Calculated properties

Q: What does GGA-PBEsol give for the (11-20) face of Al<sub>4</sub>CoRhRu<sub>2</sub> (space group R3m, #160) (8.3 Å thick film)?
A: The average DOS within approximately ±0.2 eV of the Fermi level is 0.821 states/eV per atom.

Q: What does GGA-PBEsol give for Zn<sub>2</sub>PdCo (space group P4/mmm, #123)?
A: The average DOS within approximately ±0.2 eV of the Fermi level is 0.597 states/eV per atom and the mean Fermi speed is 3.135 10⁵ m/s.

Q: What does r2SCAN+SOC give for the (110) face of ZnAgYLa (space group P4mm, #99) (7.7 Å thick film) (remark: doubtful)?
A: The average DOS within approximately ±0.2 eV of the Fermi level is 0.857 states/eV per atom.

Task: estimate the DFT-LDA result for the (001) face of Ni<sub>7</sub>Co<sub>4</sub>Fe (space group P-1, #2) (18.0 Å thick film).
Answer: average DOS within approximately ±0.2 eV of the Fermi level 1.173 states/eV per atom, near-E<sub>F</sub> spin polarization -70.00 % and max. atomic spin moment m<sub>s</sub> 2.718 Bohr magnetons

Task: estimate the vdW-DF-cx result for the (010) surface of CrIrNi (space group P21/m) (4.2 Å film).
Answer: average DOS within approximately ±0.2 eV of the Fermi level 1.181 states/eV per atom

Q: What does HISS give for a (111) surface slab of RhIr<sub>3</sub> (≈9-Å-thick layer) (remark: doubtful)?
A: The average DOS within approximately ±0.2 eV of the Fermi level is 0.715 states/eV per atom.

Task: estimate the r2SCAN+SOC result for Ir<sub>2</sub>ZrCa (space group P4/mmm, #123).
Answer: average DOS within approximately ±0.2 eV of the Fermi level 0.311 states/eV per atom and mean Fermi speed 7.250 10⁵ m/s

Task: estimate the r2SCAN meta-GGA result for the (10-10) face of Al<sub>3</sub>AgLa<sub>3</sub>Ge<sub>2</sub> (space group P-62m, #189) (12.6 Å thick film).
Answer: average DOS within approximately ±0.2 eV of the Fermi level 0.417 states/eV per atom

Q: What does GGA-PBEsol give for the (10-10) face of Zn<sub>2</sub>AgAu<sub>2</sub>Sr (space group P-3m1, #164) (7.7 Å thick film)?
A: The average DOS within approximately ±0.2 eV of the Fermi level is 0.353 states/eV per atom.

Q: What does HISS give for the (100) face of Ag<sub>4</sub>Mg<sub>2</sub>Sr (space group I4/mmm, #139) (14.3 Å thick film)?
A: The average DOS within approximately ±0.2 eV of the Fermi level is 0.375 states/eV per atom.

Task: estimate the MS1 result for the (100) face of Au<sub>3</sub>LaAs<sub>2</sub> (space group P-1, #2) (8.4 Å thick film).
Answer: average DOS within approximately ±0.2 eV of the Fermi level 0.220 states/eV per atom

Q: What does r2SCAN meta-GGA give for the (110) face of La<sub>2</sub>Mg<sub>3</sub>Sr (space group P4/mmm, #123) (8.4 Å thick film) (remark: doubtful)?
A: The average DOS within approximately ±0.2 eV of the Fermi level is 1.143 states/eV per atom.

Q: What does WC give for the (001) face of In<sub>2</sub>Ag<sub>3</sub>Au<sub>2</sub> (space group C2/m, #12) (13.1 Å thick film) (remark: doubtful)?
A: The average DOS within approximately ±0.2 eV of the Fermi level is 0.389 states/eV per atom.

Task: estimate the GGA-PBEsol result for Fe<sub>5</sub>B<sub>2</sub> (space group Cmmm, #65).
Answer: average DOS within approximately ±0.2 eV of the Fermi level 0.640 states/eV per atom, near-E<sub>F</sub> spin polarization -7.72 %, Voigt–Reuss–Hill shear modulus 136.4 GPa, E<sub>VRH</sub> 343.4 GPa, max. atomic spin moment m<sub>s</sub> 2.380 Bohr magnetons and polycrystalline Poisson's ratio ν (Hill average) 0.259

Task: estimate the r2SCAN meta-GGA result for the (100) surface of LaCuNiGe2 (space group I-4m2) (8.3 Å film) (remark: doubtful).
Answer: average DOS within approximately ±0.2 eV of the Fermi level 0.658 states/eV per atom

Q: What does HSE06 hybrid DFT give for the (100) face of Cu<sub>2</sub>Ni<sub>7</sub>La<sub>3</sub> (space group C2/m, #12) (12.3 Å thick film)?
A: The average DOS within approximately ±0.2 eV of the Fermi level is 0.422 states/eV per atom.